Calculated properties

With r²SCAN+rVV10, we obtain for a freestanding (111)-oriented HfO2 thin film 5 cation layers thick, cut from the ferroelectric orthorhombic Pca2_1 phase (polar axis c, with 4 × (O replaced by 2 F) on each face per 45 Å² cell) (remark: not checked against measurements; the k-mesh can miss a band edge) an electron affinity (from the bulk band edge, polarization's positive face) of 3.64 eV and an electron affinity (from the bulk band edge, polarization's negative face) of 5.02 eV.
Calculations on a defect pair of a zinc-on-gallium antisite defect and a nitrogen-for-oxygen substitution in monoclinic IGZO (InGaZnO4) (space group #10) (Ga and Zn ordered in rows, charge +1, spin 1/2, on the O site with 2 Ga and 2 Zn at a mean 1.99 Å, about Cs symmetry) with hybrid DFT (HSE06) (remark: this charge is never the stable one) yield a net spin on all the Ga atoms of 0.00 electrons, a net spin on all the In atoms of 0.00 electrons, a net spin on all the N atoms of 0.54 electrons, a net spin on all the O atoms of 0.40 electrons and a net spin on all the Zn atoms of 0.06 electrons.
Calculations on H2 adsorbed on a-Ta2O5 with chemisorbed Ru(EtCp) (OH: 4.7 nm⁻², bound through O, formed from Ru(EtCp)2 + O-H* with EtCpH released) (1.27 nm² cell) with transition-state theory on r²SCAN+rVV10 (remark: not checked against measurements; one patch of a glass that a learned potential made; the adsorbed molecule has a nearly broken bond; the slab has a lower form) yield a Arrhenius activation energy of molecular desorption (250 °C) of 0.42 eV, a log10 of the prefactor of molecular desorption in s⁻¹ (250 °C) of 15.6, a log10 of the rate constant of molecular desorption in s⁻¹ (150 °C) of 10.5, a log10 of the rate constant of molecular desorption in s⁻¹ (250 °C) of 11.5, a log10 of the rate constant of molecular desorption in s⁻¹ (350 °C) of 12.1 and a log10 of the rate constant of molecular desorption in s⁻¹ (450 °C) of 12.6.
Calculations on gaseous Mo(PF3)2⁻ (doublet, anion of: bis(trifluorophosphine)molybdenum) with r²SCAN-D4//ωB97X-D3(BJ) yield an electronic energy of the quartet relative to the doublet of 0.36 eV.
With r²SCAN+rVV10, we obtain for ZrCl4 adsorbed on 4H-SiC(0001), with one OH on each top Si atom (coverage 1.02 per nm², intact) (remark: an idealized termination) a deformation energy of the surface of 0.02 eV, a deformation energy of the adsorbate of 0.02 eV, an interaction energy of the deformed adsorbate and surface of -0.49 eV, a nonlocal dispersion term of the adsorption energy of -0.32 eV, a zero-point energy change on adsorption of 0.01 eV and a highest harmonic wavenumber of the adsorbate of 423 cm-1.
With PBE0-D3(BJ)//ωB97X-D3(BJ), we obtain for the gas-phase dissociative electron attachment e⁻ + TiCl2(OEt) → TiCl(OEt) + Cl⁻ (remark: not checked against measurements) a thermochemical threshold energy at 0 K of 1.19 eV.
With rev-vdW-DF2, we obtain for the surface reaction CHCHCCHO_ads → CHCHCCH_ads + O_ads on single-crystal Cu(111) (remark: not checked against measurements) a reaction energy (each species adsorbed separately) of 0.90 eV.
Calculations on (1-ethyl-1,4-cyclohexadiene)(ethylbenzene)ruthenium adsorbed on a full inhibitor layer of acetic acid (bound by AcOH + OH* → C2H3O2* + H2O; 0.7 per nm²) on methylated amorphous SiO2 with 2.8 Si-CH3/nm² and 1.4 OH/nm² (model of SiOCH) (1.45 nm² cell) with transition-state theory on HSE06-D3(BJ)//r²SCAN+rVV10 (remark: not checked against measurements; crowded by its periodic images; one patch of a glass that a learned potential made; the slab may have a lower form; with estimated vibrations) yield a Arrhenius activation energy of molecular desorption (250 °C) of 0.80 eV, a log10 of the rate constant of molecular desorption in s⁻¹ (150 °C) of 9.5, a log10 of the rate constant of molecular desorption in s⁻¹ (250 °C) of 11.4 and a log10 of the rate constant of molecular desorption in s⁻¹ (350 °C) of 12.6.
Calculations on a Pt atom (bonded to 9 Pt at 2.69 to 2.92 Å and 2 Hf at 2.98 to 3.46 Å; in the electrode's outer plane) in a stack of amorphous HfO2 MIM capacitor with Pt(111) electrodes with PBEsol ΔSCF on r²SCAN geometries (remark: atoms' shifts narrowly missed their lab check; one small model of the interface; the stack has a lower, rebuilt form) yield a core-level Pt 4f binding-energy shift (relative to the mean line inside the electrode) of -0.16 eV, an initial-state part of the Pt 4f shift (relative to the mean line inside the electrode) of -0.40 eV and a final-state (screening) part of the Pt 4f shift (relative to the mean line inside the electrode) of 0.24 eV.
Calculations on gaseous SiClI (name: chloroiodosilylene) with PBE0-D3(BJ)//ωB97X-D3(BJ) yield a vertical ionization energy of 9.26 eV and an adiabatic ionization energy of 8.96 eV.
Calculations on a Cl atom (bonded to Ta; accepting an H bond from N; one of 5 alike) of intact adsorbed TaCl5 on amorphous Si3N4 with 4.3 NH2 and 4.3 NH per nm² (coverage 0.86 per nm²) with r²SCAN ΔSCF on r²SCAN+rVV10 geometries (remark: not checked against measurements; one small patch, and a learned potential made the glass; the surface is metastable, as it has a lower form; a bond of the surface opens) yield a core-level Cl 2p3/2 binding-energy shift (relative to Cl bonded to Ta in gaseous TaCl5, 2.32 Å from its heavy neighbour) of -2.98 eV, an initial-state part of the Cl 2p3/2 shift (relative to Cl bonded to Ta in gaseous TaCl5, 2.32 Å from its heavy neighbour) of -2.06 eV and a final-state (screening) part of the Cl 2p3/2 shift (relative to Cl bonded to Ta in gaseous TaCl5, 2.32 Å from its heavy neighbour) of -0.92 eV.
Calculations on an N vacancy near the interface of Si3N4 on the polar faces of Al0.25Ga0.75N (4.0 Å into the amorphous Si3N4 from interface 2, the N face, (000-1), of Al0.25Ga0.75N against Si3N4, at a site bonded to 3 Si) with hybrid DFT (HSE06) (remark: one site in one model; shallow levels aren't counted; the defect moves or rebonds away from this site) yield a stable charge with the Fermi level at the VBM of Al0.25Ga0.75N of 3 e and a stable charge with the Fermi level at the CBM of Al0.25Ga0.75N of -1 e.
Calculations on interstitial As in rutile MgF2 (space group P42/mnm) with DFT (r2SCAN) yield a distance from the As atom to its nearest neighbour, Mg (charge -2) of 2.44 Å and a distance from the As atom to its nearest neighbour, Mg (charge -3) of 2.39 Å.
With RPBE ΔSCF on r²SCAN+rVV10 geometries, we obtain for an O atom (bonded to C, and to Co of the surface) of intact adsorbed HCOOH on bare Co(0001) (coverage 1.19 per nm²) (remark: not checked against measurements) a core-level O 1s binding-energy shift (relative to O bonded to C in gaseous HCOOH, after adding the adsorbate-free surface's work function) of -1.92 eV.
Calculations on Zr at the Σ11 (332)[1-10] symmetric tilt grain boundary in bcc Mo (one solute atom per 0.93 nm²) with DFT (r2SCAN) (remark: not checked against measurements) yield a free-surface segregation energy from a substitutional site in bulk Mo (negative if bound) (solute at its most stable site on either fracture surface) of -1.23 eV.
With HSE06 ΔSCF, we obtain for an O atom (bonded to 1 Si at 1.61 Å and 2 Zr at 2.11 to 2.27 Å; 0.4 Å into the amorphous SiO2 from the SiO2/ZrO2 interface nearest the channel's lower face) in a stack of ZrO2/SiO2/(001) Si heterostructure (remark: atoms' shifts narrowly missed their lab check; one small model of the interface) a core-level O 1s binding-energy shift (relative to the mean line inside the amorphous SiO2 on the channel's upper face) of -0.49 eV.
With harmonic transition-state theory on rev-vdW-DF2, we obtain for the reaction Al(CH3CH(CH2)CH3)2(Cp)* → Al(CH3CH(CH2)CH3)2* + (Cp)* on Al-terminated θ-CuAl2(001) (remark: this method missed its lab check on barriers; an earlier saddle may be higher; no saddle was found on the path) a log10 of the forward rate constant in s⁻¹ (200 °C) of 12.6, a log10 of the forward rate constant in s⁻¹ (300 °C) of 12.8, a log10 of the forward rate constant in s⁻¹ (400 °C) of 12.9, a log10 of the backward rate constant in s⁻¹ (300 °C, per site at unit coverages) of 8.3 and a log10 of the reaction probability per collision from the gas (300 °C) of 0.0.
Calculations on thermal atomic layer deposition of iridium on the Ir(211) surface from CpIr(η4-C4H6) followed by N2H4 (doses: 10 Pa for 2 s then 100 Pa for 10 s, with 5 s purges) with a mean-field microkinetic model on optB88-vdW//rev-vdW-DF2 (worse than guessing on published processes) (remark: this model missed its lab check; every site acts as a step edge in the model; the precursor already loosens a ligand as it lands; the model has no sink for the precursor's carbon, so any that stays limits growth; no growth of Ir, with solid C favoured; that may be false, as this functional puts deposition too far uphill; a gap in growth may be false, as a full layer can jam in the model) yield a net Ir growth per cycle (300 °C) of 0.0055 atoms/nm².
Calculations on an O atom (neighbours Ga at 1.81 Å (which has 4 O), In at 2.14 Å (6 O), In at 2.16 Å (4 O); 2.74 Å from the defect) at an O vacancy holding two H (charge 0; as two H on metals; the missing O was bonded to 2 In, 1 Ga and 1 Zn; nearest metals Zn at 1.9 Å, Ga at 2.1 Å, In at 2.5 Å, In at 3.1 Å and In at 3.6 Å) in amorphous 3:2:1 indium-gallium-zinc oxide with r²SCAN ΔSCF (remark: not checked against measurements; a learned potential made the glass) yield a core-level O 1s binding-energy shift (relative to its element's mean in the defect-free film) of -0.50 eV.
With hybrid DFT (HSE06), we obtain for Hf0.5Zr0.5O2 with the monoclinic P21/c structure and dual cation substitution by In (12.5%) and Ta (12.5%) (stress-free, one quasi-random Hf12Zr12In4Ta4O64 cell) (remark: not checked against measurements) a mean optical permittivity of 4.43.
With PBEsol on r²SCAN geometries, we obtain for the model's only Hf atom bonded to six O and one Ti in the monoclinic HfO2(001) in a stack of monoclinic HfO2(001) between TiN(111) electrodes (remark: atoms' shifts narrowly missed their lab check; one small model of the interface; the shift's zero is unsure by a few tenths of an eV; the frozen core made Hf's shifts 21% too large in test molecules) an initial-state Hf 4f binding-energy shift (relative to the mean line 3 to 5.5 Å from the metal in the monoclinic HfO2(001)) of -0.25 eV.
Calculations on the Ge_Pt defect 4.0 Å beneath the Si-terminated (011) surface of PtSi (axes b < a < c) with BEEF-vdW on rescaled rev-vdW-DF2 geometries (remark: the same calculation in rev-vdW-DF2 missed its lab check on pure metals) yield a substitution energy (Ge taken from solid Ge, Pt returned to solid Pt) of 3.09 eV.
With RPBE on r²SCAN+rVV10 geometries, we obtain for one Zn atom on free-standing monolayer 1H-MoS2 with one Mo vacancy (remark: the same calculation in r2SCAN+rVV10 missed its lab check) a binding energy (at its deepest site, against the free atom, positive if bound) of 2.27 eV and an energy relative to an adatom on the pristine sheet (at its deepest site) of -2.42 eV.
Calculations on a Zn atom (bonded to 5 O; 3.49 Å from the defect) at an O vacancy (charge 0; the missing O was bonded to 3 In and 1 Zn; nearest metals Zn at 1.7 Å, In at 1.8 Å, In at 2.2 Å, In at 2.6 Å and Zn at 3.5 Å) in amorphous 2:1:1 indium-gallium-zinc oxide with HSE06 on r²SCAN geometries (remark: such values missed their lab check; a learned potential made the glass) yield a quadrupole coupling C_Q of ⁶⁷Zn of 9.5 MHz.